First-principles data

NiAl (Pm-3m), antisite disorder, long-range order parameter 0.51, where 1 is ordered and 0 random, atoms at rest, averaged over directions by PBEsol + Kubo-Greenwood (remark: not checked against measurements; a cell changed shape, which a film might not allow) → residual (zero-temperature) resistivity 69.9 micro-ohm cm
Ca–Ti pair (neutral atoms, isolated), spin treatment: unrestricted, state: lowest found by scalar-relativistic PBE0 (remark: unlike r2SCAN's) → difference between the numbers of majority- and minority-spin electrons at 0.9 Å 2